First-principles data

compound, space group, system, method, remark, result
F-terminated m-HfO2(-111) (18.3 F nm⁻²), -, "C atom (bonded to 3 H and N; one of 8 alike) of intact adsorbed Sn(NMe2)4, surface concentration Γ = 0.76 nm⁻²", PBEsol ΔSCF on r²SCAN+rVV10 geometries, "not checked against measurements; the surface is metastable, as it has a lower form; a bond of the surface opens", C 1s core-level shift relative to C bonded to 3 H and N in gas-phase Sn(NMe2)4 1.51 eV
quartz (SiO2), No. 154, "B–K complex (B_Si–K_i), charge +1, spin 1/2, about C1 symmetry, nucleus: K with 7 O at 2.44 to 2.93 Å, part of the defect, 2.44 Å from the atom with the most spin", r²SCAN on HSE06 geometries, the isotropic part lacks core polarization, isotropic ³⁹K hyperfine coupling a -2.04 MHz; anisotropic ³⁹K hyperfine constant b (A∥ = a + 2b) 0.12 MHz